Pt5Sn in Cmmm, neutral Sn vacancy, 36-atom cell, Sn-rich | r²SCAN+SOC (remark: doubtful: it includes the strain energy of another functional's geometry) | E_form 2.10 eV